With r²SCAN, we obtain for Fe2Ni9Rh in P4/mmm an average QTAIM charge of Fe of 0.51 e, an average QTAIM charge of Ni of -0.08 e and an average QTAIM charge of Rh of -0.32 e.

Calculations on PdPt4Cu4 in I4/mmm, #139 with r²SCAN yield a shear modulus μ of 65.5 GPa, a Young modulus of 178 GPa, a Poisson's coefficient ν of 0.36, a theoretical density of 15.3 g/cm^3, a bulk modulus (K) of 211 GPa and a universal elastic anisotropy (AU) of 0.91.

Calculations on Ba3Al(BO3)3 in R-3, #148 with r²SCAN shifted to the HSE06 gap yield a long-wavelength index of refraction of 1.76, an ion-clamped dielectric constant of 3.10, a refractive index n (λ = 589 nm) of 1.78, a double refraction at long wavelengths of 0.010, a Δn at 589 nm of 0.011 and an Abbe number (νd) of 61.

With r²SCAN, we obtain for CrNi6Sb in P4/mmm, #123 a K0 of 194 GPa.

With HSE06, we obtain for NaLiPbSe2 in C2/m a calculated band gap Eg of 2.08 eV.

Calculations on Mn3O5F in P-1 with r²SCAN+U yield a logarithmic volume derivative of the magnetic moment of 0.44 and a bulk modulus (K) of 202 GPa.

Calculations on Cs2MgGeO4 in Pc, #7 with r²SCAN yield a conduction-band effective mass of 0.38 m₀.

With r²SCAN, we obtain for AuIn4 in Ccce, #68 an average QTAIM charge of Au of -1.09 e and an average QTAIM charge of In of 0.27 e.

With r²SCAN, we obtain for La2CuIn in P4/mmm, #123 a magnetization M of 0.13 Bohr magnetons per atom.

With r²SCAN+rVV10, we obtain for In2TeCl in Pmmn, #59 an unscreened plasma frequency of 3.34 eV, an rms Fermi velocity ⟨v_F²⟩^(1/2) of 7.45 ×10⁵ m/s, an interconnect figure of merit ρλ of 35.1 ×10⁻¹⁶ Ω m², a plasma frequency along the direction where it is lowest of 1.56 eV, a largest intraband plasma frequency of 5.26 eV and a ρλ product along the best axis of 15.3 ×10⁻¹⁶ Ω m².

With r²SCAN, we obtain for ScNb2C2 in C2/c, #15 an elastic constant C46 of 30.9 GPa.

With r²SCAN, we obtain for AuIrSe2 in R-3m, #166 a conduction-band effective mass of 0.32 m₀.

Calculations on FeNi2InN in P4/mmm with r²SCAN yield an electric field gradient Vzz at Fe of -2.94 ×10²¹ V/m², an electric field gradient asymmetry η at the iron nucleus of 0.00, an electric field gradient Vzz at Ni of 3.25 ×10²¹ V/m², an electric field gradient asymmetry η at the nickel nucleus of 0.31, a size of the Ni NMR quadrupolar coupling CQ of 12.7 MHz and a highest zero-field quadrupole resonance frequency of the Ni nuclei of 6.47 MHz.

With r²SCAN, we obtain for YRh2P2 in P4/nmm, #129 a colour parameter L* of 74, a colour parameter a* of 1, a b* value of 3 and a chroma C* of 3.

Calculations on Ag2Sn3Se6 in C2/m with r²SCAN yield an Ag 4d orbital occupancy per atom of 9.8, a band center ε_4d − EF of occupied Ag states of -4.15 eV, a Sn 5s orbital occupancy per atom of 1.5, a band center ε_5s − EF of occupied Sn states of -7.02 eV, a Sn 5p orbital occupancy per atom of 1.9 and a Se 4p orbital occupancy per atom of 4.5.

With r²SCAN+SOC, we obtain for Au2S in Pn-3m, #224 a valence-band spin-orbit splitting ΔSO of 0.42 eV, a valence-band spin splitting of 0.00 meV, a k-linear spin-splitting coefficient of the valence band of 0.00 eV Å, a SOC-induced conduction-band spin splitting of 0.00 meV and a spin-splitting parameter α of the conduction band of 0.00 eV Å.

With r²SCAN, we obtain for MgCu6Ge2 in P4/mmm, #123 an electric field gradient Vzz at Mg of -0.17 ×10²¹ V/m², an electric field gradient asymmetry η at the magnesium nucleus of 0.00, a size of the Mg NMR quadrupolar coupling CQ of 0.806 MHz, a highest zero-field quadrupole resonance frequency of the Mg nuclei of 0.242 MHz, an electric field gradient Vzz at Ge of 3.78 ×10²¹ V/m² and an electric field gradient asymmetry η at the germanium nucleus of 0.00.

Calculations on CsIn2CrF6 in Pnnm with HSE06 yield a calculated minimum direct energy gap of 3.76 eV.

Calculations on Ca4GdO(BO3)3 in Cm with r²SCAN shifted to the HSE06 gap yield a n at 589 nm along the indicatrix axis 19° from the crystallographic c axis of 1.72, a nb(589 nm) of 1.73 and a RI at 589 nm (vibration direction 30° from a) of 1.75.

Calculations on SrPdIO6 in C2, #5 with r²SCAN yield a conduction-band effective mass of 4.90 m₀.

With r²SCAN, we obtain for Y3Pd2Cu4 in C2/m, #12 an ε″ (interband, 3 eV) of 12 and an ε″ (interband, 5 eV) of 5.2.

Calculations on PtCu2Sn4 in R-3m, #166 with r²SCAN yield a D(EF) of 0.35 per eV per atom.

Calculations on MnPd14Ga in P4/mmm, #123 with r²SCAN yield an average QTAIM charge of Mn of 0.98 e, an average QTAIM charge of Pd of -0.12 e and an average QTAIM charge of Ga of 0.73 e.

Calculations on LiSr3SbO6 in R-3c, #167 with r²SCAN+SOC yield a valence-band spin splitting of 0.00 meV, a k-linear spin-splitting coefficient of the valence band of 0.00 eV Å, a SOC-induced conduction-band spin splitting of 0.00 meV and a spin-splitting parameter α of the conduction band of 0.00 eV Å.